First-principles data

elpasolite-type K₂LiFeF₆, neutral K vacancy (V_K), 30-atom cell; HSE06; net spin magnetization integrated over the cell: 14 μB
tusionite (MnB₂SnO₆), Ga substitutional on B (Ga_B), 1 in 8; OFR2; net spin magnetization integrated over the cell: 20 μB; maximum site-projected spin moment: 4.547 μB
ordered AlTeCl₀.₅I₀.₅ (space group Cm), neutral Cl vacancy (V_Cl), 36-atom cell; MS0; net spin magnetization integrated over the cell: 0.999 μB; maximum site-projected spin moment: 0.187 μB
NaAg₃TiTe₄ (space group P4̄3m), Hg substitutional on Ag (Hg_Ag), 1 in 12; MS1; net spin magnetization integrated over the cell: 1 μB; maximum site-projected spin moment: 0.504 μB
In3AlAs4 (space group R3m), neutral As interstitial, 48-atom cell; r2SCAN (remark: doubtful); net spin magnetization integrated over the cell: 0.333 μB; maximum site-projected spin moment: 0.061 μB
SrMn₂Sb₂ (space group P3̄m1), Te substitutional on Sb (Te_Sb), 1 in 12; r2SCAN+rVV10 (remark: doubtful); net spin magnetization integrated over the cell: 0.332 μB; maximum site-projected spin moment: 4.396 μB
ZnMn₃O₇ (space group R3̄), Cd substitutional on Zn (Cd_Zn), 1 in 4; PBEsol (remark: not the ground state); net spin magnetization integrated over the cell: 36 μB; maximum site-projected spin moment: 2.534 μB
Ge3Si (space group R3m), In substituting for Ge (site 1 of 6), 1 in 24; r2SCAN (remark: doubtful); net spin magnetization integrated over the cell: 0.481 μB; maximum site-projected spin moment: 0.046 μB
GeAl₂O₄ (space group Ama2), neutral Al on the Ge site (Al_Ge), 42-atom cell; LDA; net spin magnetization integrated over the cell: 1 μB; maximum site-projected spin moment: 0.860 μB
CsScTl2Cl6 (space group R3), Ba substituting for Cs, 1 in 4; PBEsol; net spin magnetization integrated over the cell: 1 μB; maximum site-projected spin moment: 0.187 μB
Ge2SSe3 (space group Cm), As substituting for Se (site 3 of 3), 16.7% As; r2SCAN+D3(BJ); net spin magnetization integrated over the cell: 1 μB; maximum site-projected spin moment: 0.445 μB
beta-B₃Si, Fe substitutional on Si (Fe_Si) (site 1 of 2), 1 in 8; B1WC; net spin magnetization integrated over the cell: 2 μB; maximum site-projected spin moment: 2.611 μB
MnAuSe₄ (space group P2/m), Br substitutional on Se (Br_Se) (next to 2 Au and 1 Mn), 12.5% Br; HSE06; net spin magnetization integrated over the cell: 5.351 μB; maximum site-projected spin moment: 3.670 μB
Na₂YTlBr₆ (space group R3), Co substitutional on Tl (Co_Tl), 1 in 4; vdW-DF-cx; net spin magnetization integrated over the cell: 2 μB; maximum site-projected spin moment: 1.898 μB
CaInAlF₆ (space group P312), La substitutional on Ca (La_Ca), 1 in 6; mBEEF; net spin magnetization integrated over the cell: 1.001 μB; maximum site-projected spin moment: 0.208 μB
Tl2HgSiTe4 (space group I-42m), neutral H interstitial, 32-atom cell; r2SCAN+rVV10; net spin magnetization integrated over the cell: 1 μB; maximum site-projected spin moment: 0.157 μB
ordered InSe₀.₅S₀.₅, neutral In vacancy (V_In) (next to 1 In, 2 S and 1 Se) in a sheet, 32-atom cell; WC; net spin magnetization integrated over the cell: 0.982 μB; maximum site-projected spin moment: 0.168 μB
M-YTaO4 (space group C2/c), Fe substituting for Ta, 1 in 4; MS2; net spin magnetization integrated over the cell: 3 μB; maximum site-projected spin moment: 2.066 μB
LiMoS₂ (space group P1̄), N substitutional on S (N_S) (site 3 of 4), 1 in 24; r2SCAN; net spin magnetization integrated over the cell: 1 μB; maximum site-projected spin moment: 0.832 μB
BaAl2O4 (space group Ama2), neutral Al vacancy, 42-atom cell; PBEsol; net spin magnetization integrated over the cell: 3 μB; maximum site-projected spin moment: 0.567 μB
KNa₂P (space group Pmmn), neutral interstitial F (Fᵢ), 32-atom cell; N12 (remark: doubtful); net spin magnetization integrated over the cell: 0.030 μB; maximum site-projected spin moment: 0.028 μB
K₂CrOF₅ (space group C2/c), neutral interstitial He (Heᵢ), 36-atom cell; r2SCAN; net spin magnetization integrated over the cell: 4 μB; maximum site-projected spin moment: 0.940 μB
sodium triniobate (space group Ibam), W substitutional on Nb (W_Nb) (8-fold site), 1 in 6; MGGAC; net spin magnetization integrated over the cell: 1.001 μB; maximum site-projected spin moment: 0.676 μB
Rb₂NaIrCl₆ (space group I4/m), neutral interstitial Cl (Clᵢ), 30-atom cell; LDA (remark: doubtful: the moment doesn't fit the electron count, so bands are partly filled on this k-mesh); net spin magnetization integrated over the cell: 0.888 μB; maximum site-projected spin moment: 0.228 μB